r²SCAN gives Li5BiO [Cmme] a V/N of 15.4 Å³/atom.
r²SCAN gives Ca$_3$S$_9$Sc$_2$Zn$_3$ [C2/c] a V/N of 21.3 Å³/atom.
r2SCAN+rVV10 predicts that IrN$_2$O$_7$ [P1] has a V/N of 12.2 Å³/atom.
r2SCAN+rVV10 predicts that the cobalt gallium tin antimonide CoGaSn<sub>2</sub>Sb<sub>3</sub> [P1] has a V/N of 26.6 Å³/atom.